DFT results

r²SCAN+rVV10 predicts that tetragonal CuSbAs$_{2}$ (space group I-42d, #122) has an average Bader charge of Cu of 0.19 e, an average Bader charge of Sb of 0.48 e and an average Bader charge of As of -0.34 e.
r²SCAN predicts that NH4GdP4O12 (space group C2/c) has an average Bader charge of N of -1.18 e, an average Bader charge of H of 0.51 e, an average Bader charge of Gd of 2.37 e, an average Bader charge of P of 3.88 e and an average Bader charge of O of -1.56 e.
r²SCAN predicts that tetragonal AgThPO (space group P4/nmm, #129) has an average Bader charge of Th of 2.47 e, an average Bader charge of Ag of 0.09 e, an average Bader charge of P of -1.19 e and an average Bader charge of O of -1.37 e.
r²SCAN+rVV10 gives triclinic C$_{26}$H$_{28}$N$_{6}$O$_{4}$S$_{2}$ (space group P-1, #2) an average Bader charge of C of 0.28 e, an average Bader charge of H of 0.12 e, an average Bader charge of O of -1.29 e, an average Bader charge of N of -1.31 e and an average Bader charge of S of 1.28 e.
r²SCAN predicts that orthorhombic Cu$_{2}$Pd$_{3}$Y$_{3}$ (space group Cmcm, #63) has an average Bader charge of Y of 1.68 e, an average Bader charge of Pd of -1.29 e and an average Bader charge of Cu of -0.59 e.
r²SCAN+rVV10 predicts that rhombohedral Sn$_{3}$NaSbTe$_{5}$ (space group R3m, #160) has an average Bader charge of Na of 0.84 e, an average Bader charge of Sn of 0.69 e, an average Bader charge of Sb of 0.66 e and an average Bader charge of Te of -0.71 e.
r²SCAN gives monoclinic Zn$_{2}$RbCs$_{3}$Ge$_{2}$ (space group Pm, #6) an average Bader charge of Cs of 0.66 e, an average Bader charge of Rb of 0.71 e, an average Bader charge of Zn of -0.17 e and an average Bader charge of Ge of -1.18 e.
r²SCAN gives Co3Ni7 (space group Amm2) an average Bader charge of Co of 0.17 e and an average Bader charge of Ni of -0.07 e.
r²SCAN gives tetragonal CdBeSi$_{2}$P$_{4}$ (space group I-4, #82) an average Bader charge of Be of 1.61 e, an average Bader charge of Cd of 0.59 e, an average Bader charge of Si of 2.11 e and an average Bader charge of P of -1.60 e.
r²SCAN predicts that orthorhombic TiHf$_{2}$N (space group Immm, #71) has an average Bader charge of Hf of 0.68 e, an average Bader charge of Ti of 0.76 e and an average Bader charge of N of -2.12 e.
r²SCAN predicts that Ni2RhCu3 (space group P21/m) has an average Bader charge of Ni of 0.02 e, an average Bader charge of Rh of -0.25 e and an average Bader charge of Cu of 0.07 e.
r²SCAN predicts that monoclinic CsHS$_{2}$O$_{6}$F$_{2}$ (space group C2/c, #15) has an average Bader charge of Cs of 0.95 e, an average Bader charge of H of 0.68 e, an average Bader charge of S of 4.05 e, an average Bader charge of O of -1.38 e and an average Bader charge of F of -0.73 e.
r²SCAN predicts that triclinic W$_{4}$Ca$_{3}$SrBa$_{8}$O$_{24}$ (space group P-1, #2) has an average Bader charge of Ba of 1.60 e, an average Bader charge of Sr of 1.58 e, an average Bader charge of Ca of 1.57 e, an average Bader charge of W of 3.13 e and an average Bader charge of O of -1.32 e.
r²SCAN predicts that monoclinic Co$_{3}$Y$_{2}$Si$_{5}$ (space group C2/c, #15) has an average Bader charge of Y of 1.67 e, an average Bader charge of Co of -0.77 e and an average Bader charge of Si of -0.20 e.
r²SCAN predicts that orthorhombic Ga$_{8}$Zn$_{3}$Mg$_{3}$ (space group Immm, #71) has an average Bader charge of Mg of 1.56 e, an average Bader charge of Zn of -0.19 e and an average Bader charge of Ga of -0.51 e.
r²SCAN gives Zn2AlAsO6 (space group C2/c) an average Bader charge of Zn of 1.36 e, an average Bader charge of Al of 2.59 e, an average Bader charge of As of 2.87 e and an average Bader charge of O of -1.36 e.
r²SCAN predicts that MgCu6Ga6 (space group Immm) has an average Bader charge of Mg of 1.63 e, an average Bader charge of Cu of -0.25 e and an average Bader charge of Ga of -0.02 e.
r²SCAN gives orthorhombic InAgCu (space group Pnma, #62) an average Bader charge of Cu of -0.16 e, an average Bader charge of Ag of -0.18 e and an average Bader charge of In of 0.34 e.
r²SCAN gives monoclinic Pt$_{4}$Pd$_{3}$Fe$_{2}$ (space group C2/m, #12) an average Bader charge of Fe of 0.96 e, an average Bader charge of Pd of -0.08 e and an average Bader charge of Pt of -0.42 e.
r²SCAN+U predicts that orthorhombic In$_{2}$FeSbO$_{7}$ (space group Imma, #74) has an average Bader charge of Fe of 1.96 e, an average Bader charge of In of 2.00 e, an average Bader charge of Sb of 3.10 e and an average Bader charge of O of -1.29 e.
r²SCAN+rVV10 predicts that trigonal ThInLiCl$_{6}$ (space group P-31c, #163) has an average Bader charge of Li of 0.92 e, an average Bader charge of In of 0.85 e, an average Bader charge of Th of 2.62 e and an average Bader charge of Cl of -0.73 e.
r²SCAN gives orthorhombic NiCo$_{2}$Y$_{2}$B$_{6}$ (space group Cmmm, #65) an average Bader charge of Y of 1.81 e, an average Bader charge of Co of -0.07 e, an average Bader charge of Ni of -0.20 e and an average Bader charge of B of -0.55 e.
r²SCAN predicts that trigonal AlAgCaF$_{6}$ (space group P-31c, #163) has an average Bader charge of Ag of 0.82 e, an average Bader charge of Ca of 1.70 e, an average Bader charge of Al of 2.63 e and an average Bader charge of F of -0.86 e.
r²SCAN gives tetragonal Ga$_{4}$ZrY (space group I-4m2, #119) an average Bader charge of Y of 1.63 e, an average Bader charge of Zr of 1.45 e and an average Bader charge of Ga of -0.77 e.
r²SCAN gives tetragonal AlGaZn$_{14}$ (space group P4/mmm, #123) an average Bader charge of Zn of -0.04 e, an average Bader charge of Ga of -0.11 e and an average Bader charge of Al of 0.71 e.
r²SCAN gives orthorhombic PtYCaSi$_{3}$ (space group Imm2, #44) an average Bader charge of Ca of 1.41 e, an average Bader charge of Y of 1.70 e, an average Bader charge of Pt of -1.75 e and an average Bader charge of Si of -0.45 e.
r²SCAN predicts that YCu2Ga5 (space group Immm) has an average Bader charge of Y of 1.70 e, an average Bader charge of Cu of -0.56 e and an average Bader charge of Ga of -0.11 e.
r²SCAN gives Ba2Zn(BO3)2 (space group R-3m) an average Bader charge of Ba of 1.60 e, an average Bader charge of Zn of 1.43 e, an average Bader charge of B of 2.38 e and an average Bader charge of O of -1.57 e.
r²SCAN+rVV10 gives monoclinic SnY$_{2}$K$_{2}$S$_{6}$ (space group C2/m, #12) an average Bader charge of K of 0.82 e, an average Bader charge of Y of 2.04 e, an average Bader charge of Sn of 1.72 e and an average Bader charge of S of -1.24 e.
r²SCAN predicts that triclinic Ba$_{2}$PN$_{3}$ (space group P-1, #2) has an average Bader charge of Ba of 1.45 e, an average Bader charge of P of 3.37 e and an average Bader charge of N of -2.09 e.
r²SCAN gives Rb2TlAsF6 (space group R3) an average Bader charge of Rb of 0.91 e, an average Bader charge of Tl of 0.83 e, an average Bader charge of As of 2.05 e and an average Bader charge of F of -0.78 e.
r²SCAN gives orthorhombic Cu$_{4}$Ca$_{3}$Ge$_{4}$ (space group Immm, #71) an average Bader charge of Ca of 1.41 e, an average Bader charge of Cu of -0.32 e and an average Bader charge of Ge of -0.74 e.